gaseous IrCp(CO)(OH2)⁺, doublet, cation of: aqua(carbonyl)(cyclopentadienyl)iridium by ωB97X-D3(BJ) => minimum Ir–C distance between central atom and ligand 1.905 angstrom, longest Ir(center)–C(ligand) distance 2.247 angstrom, Ir–O distance (center to ligand) 2.144 angstrom, C–Ir–Cp(centroid) 130 degrees, angle between the Ir–C and Ir–O bonds 95 degrees, angle between the Ir–Cp centroid vector and the Ir–O bond 135 degrees
amorphous TiO2 with 4.1 OH per nm², reaction OH* + AcOH → OAc* + H2O (AcOH = acetic acid), 1.46 nm² cell, gas at 10 Pa by transition-state theory on r²SCAN+rVV10 (remark: not checked against measurements; one patch of a glass that a learned potential made) => −k$_B$ d ln k$_{des}$/d(1/T) of the gaseous product at 250 °C 0.44 eV, log10(A$_{des}$ / s⁻¹) for the gaseous product at 250 °C 16.7, log10 of the rate coefficient for desorption of the gaseous product in s⁻¹ at 250 °C 12.4
displacement of 3 H$_2$O from [Hg(H$_2$O)$_6$]²⁺(aq) by C$_2$H$_8$N$_2$(aq) to form [Hg(C$_2$H$_8$N$_2$)(H$_2$O)$_3$]²⁺(aq), ligand, in any protonation state: ethylenediamine by PBE0-D3(BJ)/SMD//B3LYP-D4 with no outer waters (remark: the same calculation in ωB97M-V/SMD missed its lab check; the method's mean absolute error on like measurements is 8.8 log units) => log10 of the association constant at 25 °C 19.4
gaseous AlF3, name: aluminium trifluoride by r²SCAN-D4//ωB97X-D3(BJ) (remark: this method's mean absolute error is over its lab check's limit) => ionisation energy (vertical) 13.86 eV
CoSi2 (space group Fm-3m), interstitial Co, in an open site, not as a dumbbell, lowest such form found by RPBE + dilute-defect thermodynamics with r²SCAN vibrations (remark: not checked against measurements; the vibrations may not be converged with the k-points) => log10 of the equilibrium defect concentration per lattice site at 400 °C in the stoichiometric crystal -6.3, log10 of the equilibrium defect concentration per lattice site at 400 °C with 0.2 at.% excess Co -2.5, log10 of the equilibrium defect concentration per lattice site at 400 °C with 0.2 at.% excess Si -8.9
tetragonal tin(II) oxide, Mo$_{i}$ center by HSE06 (remark: an unsure finite-size correction; a lower state may be missing; less sure for a partly filled d or f shell; a charge may not be stable; this method missed its lab check) => (2+/1+) level relative to the valence band maximum 0.04 eV, (2+/1+) level's depth below the conduction band minimum 0.30 eV
layered hexagonal phase of ZnO with a magnesium cation fraction of 50%, constrained to stay flat, relaxed lattice parameters and positions (zero stress), one Zn$_{24}$Mg$_{24}$O$_{48}$ SQS, no configurational averaging by r²SCAN+rVV10 (remark: not checked against measurements) => energy above the wurtzite phase 6.1 meV per formula unit
amorphous Ga-Zn-O with Ga:Zn = 1:5, Zn atom (neighbours O at 1.89, 1.91 and 1.92 Å; H at 1.83 Å; nearest metal Zn at 2.69 Å; 1.83 Å from the defect) at interstitial H (charge 0; as H on metal; nearest metals Zn at 1.8 Å, Zn at 1.8 Å, Zn at 2.6 Å, Zn at 2.7 Å and Zn at 3.1 Å) by HSE06 on r²SCAN geometries (remark: a learned potential made the glass; the structure isn't a minimum in HSE06; the isotropic part lacks core polarization; this form is never the stable one in HSE06) => ⁶⁷Zn isotropic hf coupling -43.0 MHz, principal value of A(⁶⁷Zn) with the smallest magnitude -28.3 MHz, intermediate-magnitude principal component of the zinc-67 hyperfine interaction -48.2 MHz, principal ⁶⁷Zn HFCC (largest in magnitude) -52.6 MHz
wurtzite ZnO (space group P63mc), S on O's site next to interstitial Li, charge +1, atom: S with 4 Zn at 2.25 to 2.27 Å and 1 Li at 2.57 Å, part of the defect by r2SCAN => ground-state q$_{Bader}$(S) -1.01 e
Sb_Se defect in a free-standing 1T-PtSe$_2$ monolayer by r²SCAN+rVV10 (remark: such values missed their lab check) => (1+/0) level relative to the valence band maximum -0.01 eV, (1+/0) level's depth below the conduction band minimum 1.58 eV, ε(+1/0) vs. vacuum -5.96 eV, (0/1−) level relative to the valence band maximum 0.77 eV, (0/1−) level's depth below the conduction band minimum 0.81 eV, ε(0/-1) vs. vacuum -5.18 eV
amorphous SiO2 with 4.1 OH per nm², reaction [C2H3O2]* + MoOCl4 → Cl* + [C2H3O2]MoOCl3 at a full inhibitor layer of acetic acid (bound by AcOH + OH* → C2H3O2* + H2O; 3.4 per nm²), 1.45 nm² cell by optB88-vdW//r²SCAN+rVV10 (remark: not checked against measurements; one patch of a glass that a learned potential made; the slab has a lower form) => reaction energy before product desorption, relative to the separated reactants -0.54 eV, reaction energy from the separated reactants to the separated products 0.23 eV
AlN(10$\bar{1}$0)-supported Ni_3 cluster (bare support), unreacted adsorbed state by r²SCAN+rVV10 (remark: this method missed its lab check; the heaped form may be barely stable, or a saddle) => energy of the heaped or upright form less the flat-lying form 0.90 eV
free-standing HfO$_2$ slab (parent phase: polar orthorhombic Pca21, orientation: (001), cation layers: 4), 1 by 2 cell, polar axis c, positive face gains and negative face loses 1 O²⁻ per 52 Å² cell, face names follow the film's polarization when cut by HSE06 on r²SCAN+rVV10 geometries (remark: not checked against measurements; the film left that phase as it relaxed, and what it became depends on the search) => surface excess energy per unit area relative to the parent crystal, averaged over both sides 1.527 J/m^2, relative energy ΔE referenced to monoclinic P21/c bulk 696.8 meV per cation, vacuum level step across the film (positive-polarization side minus negative-polarization side) 0.30 eV
cubic yttrium(III) oxide (space group No. 206), Cu$_{i}$ center by G0W0@r²SCAN + r²SCAN relaxation energies (remark: a lower state may be missing; the guest may have taken a host atom's site; less sure for a partly filled d or f shell; the carriers may be the host's own; the host's gap may be too narrow; not converged with the cell's size; not checked against measurements) => (1+/1−) level relative to the valence band maximum 4.89 eV
tetragonal lead titanium oxide (space group No. 99), Mo$_{Ti}$ center by r2SCAN => molybdenum Bader net charge at a total defect charge of +2 2.84 e, molybdenum Bader net charge at a total defect charge of +1 2.59 e, molybdenum Bader net charge at a total defect charge of 0 2.35 e
HfSiO$_4$ (hafnium(IV) silicate) (space group No. 141), (V$_{O}$ + V$_{Si}$) complex, charge -3, spin 1/2, about Cs symmetry, nucleus: O with 1 Si at 1.62 Å and 2 Hf at 2.14 to 2.24 Å, 2.14 Å from the atom with the most spin by r²SCAN on HSE06 geometries => Voronoi atomic spin population ρ 0.018 electrons